Computed values

* BaSrF4 (P4/nmm), 2 + 2 superlattice: hybrid DFT (HSE06) calculated energy gap 8.71 eV
* tetragonal Lu₂MgO₆Si (I4/m): DD-r2SCANH calculated energy gap 6.55 eV
* cubic PbSiO₃ (lead metasilicate) (Pm-3m): hybrid DFT (HSE06) calculated energy gap 2.77 eV
* rhombohedral nickel carbide: WC calculated energy gap 0.00 eV
* rhombohedral BaRaSe₂ (R-3m): hybrid DFT (HSE06) calculated energy gap 2.93 eV
* monoclinic AlTaO₄ (aluminium tantalate) (C2/c): hybrid DFT (HSE06) calculated energy gap 4.96 eV
* trigonal STeZn₂ (P3m1), uniaxial [0001] strain of +1.5%: hybrid DFT (HSE06) calculated energy gap 1.16 eV; vs observed: unstrained ZnS0.5Te0.5 (alloy): band gap = 2.36 eV
* tetragonal Cd₄SSe₃ (P-4m2): WC calculated energy gap 0.46 eV